{"compound": "hydroxylated (0001) surface of α-Al2O3 with a bridging OH density of 15.3 nm⁻²", "system": "surface O atom (bonded to 2 Al, and to Mo of the adsorbate; accepting an H bond from O; 0.1 Å above the adsorbate-free surface's top heavy atom) beside the adsorbed product of the step O-H* + Mo(NtBu)2(NMe2)2 → O-Mo(NtBu)2(NMe2)* + HNMe2, at a coverage of 0.73/nm²", "method": "r2SCAN ΔSCF on r2SCAN+rVV10 geometries", "remark": "its lab check passed, but had no case like this; the product may have lower forms", "core-level O 1s binding energy (from the vacuum level of the adsorbate-free surface, calibrated to one measured line) [eV]": 534.28, "core-level O 1s binding-energy shift (relative to the substrate's own line) [eV]": 0.04, "initial-state part of the O 1s shift (relative to the substrate's own line) [eV]": 0.76, "final-state (screening) part of the O 1s shift (relative to the substrate's own line) [eV]": -0.72}
{"compound": "α-cristobalite SiO2(101) surface with 4.9 single silanol groups per nm²", "system": "surface O atom (bonded to Si, and to Al of the adsorbate; 0.3 Å below the adsorbate-free surface's top heavy atom) beside the adsorbed product of the step O-AlEt2* + NH3 → O-AlEt(NH2)* + C2H6 (earlier: AlEt3 monomer binds at O-H and loses Et as C2H6), at a coverage of 0.61/nm²", "method": "r2SCAN ΔSCF on r2SCAN+rVV10 geometries", "remark": "its lab check passed, but had no case like this; the product may have lower forms", "core-level O 1s binding energy (from the vacuum level of the adsorbate-free surface, calibrated to one measured line) [eV]": 536.67, "core-level O 1s binding-energy shift (relative to the substrate's own line) [eV]": -1.31, "initial-state part of the O 1s shift (relative to the substrate's own line) [eV]": -1.20, "final-state (screening) part of the O 1s shift (relative to the substrate's own line) [eV]": -0.11}
{"compound": "hydroxylated monoclinic HfO2(-111), with 2.3 terminal OH and 2.3 bridging OH per nm²", "system": "surface O atom (bonded to 3 Hf, and to Hf of the adsorbate; 1.3 Å below the adsorbate-free surface's top heavy atom) beside the adsorbed product of the step O-Hf(OMe)3* + H2O → O-Hf(OH)(OMe)2* + MeOH (earlier: Hf(OMe)4 monomer binds at O-H and loses OMe as MeOH), coverage 0.76 per nm²", "method": "HSE06 ΔSCF on r2SCAN+rVV10 geometries", "remark": "its lab check passed, but had no case like this; the product may have lower forms", "core-level O 1s binding energy (from the vacuum level of the adsorbate-free surface, calibrated to one measured line) [eV]": 535.36, "core-level O 1s binding-energy shift (relative to the substrate's own line) [eV]": 0.17}